r2SCAN+rVV10 gives the band of the O-H stretch of weakly hydrogen-bonded OH bonded to Si (one mode per cell) at the reacting site after the step Y-O-H* + HfCl4 → Y-O-HfCl3* + HCl (earlier: YCp3 binds at O-H and loses Cp as CpH, then H2O replaces the grafted group's Cp with OH, releasing CpH (twice)) on α-cristobalite SiO$_2$(101) surface with 4.9 single silanol groups per nm² (simulation cell of 1.6 nm²) (remark: such values missed their lab check in r2SCAN+rVV10; one OH had gained or lost an atom beforehand, which the equation doesn't show; the product may have lower forms; rough for a hydrogen-bonded group) a ν$_{anh}$ (Morse estimate) of 3560 cm⁻¹.